DFT results

CH2C(CH)CH2(a) → CH2C(C)CH2(a) + H(a) on the Ru(10-11) facet was studied in RPBE//rev-vdW-DF2 (remark: not checked against measurements), where its reaction energy E_rxn, non-interacting separate adsorbates equals -0.59 eV.